GGA-PBEsol predicts that the band of the Si-C stretch of CH3 bonded to Si (one mode per cell) at the reacting site after the step SiH3CH3(g) → SiH3* + CH3* (at the two atoms of one dimer (bare Si and bare Ge)) on H/Si(001)-(2×1) (fully covered apart from the reacting sites) (2.4 nm² cell) (remark: the product may have lower forms) has an ω_harm of 681 cm⁻¹.

LC-ωPBE-D3(BJ)/SMD//B3LYP-D4 gives the aqueous cleavage of the Si-C bond of SiF3-CH2Cl (a cluster model of a low-k film, as made or after a plasma) by water (3 further explicit waters, in pure water, associative path) (remark: this method missed its lab check) a ΔG for forming the first intermediate, an adduct, from the separate reactants at 25 °C of 11.6 kJ/mol, a G(INT2, adduct) − G(separated reactants) at 25 °C of 14.6 kJ/mol, a G_rel(TS3) referenced to separated reactants, Si-C bond cleavage plus H transfer, 25 °C of 138.6 kJ/mol and a free energy of the product complex with respect to the isolated reactants at 25 °C of -86.1 kJ/mol.

rev-vdW-DF2 predicts that the reaction Al(C2H5)(acac)* → Al(acac)* + C2H5* on Al/Cu-terminated θ-CuAl2(101) (acac: acetylacetonate) (remark: this method missed its lab check) has an intrinsic activation energy of the surface step, from the adsorbed reactant of 0.91 eV.

r2SCAN with semicore states predicts that an O atom (bonded to 2 In, 1 Ga and 1 Zn at 1.90 to 2.25 Å) in a-InGaZnO (In:Ga:Zn = 1:1:2) (defect-free, quenched sample 7) (remark: such values missed their lab check; a learned potential made the glass) has a NQCC C_Q for ¹⁷O of -2.05 MHz.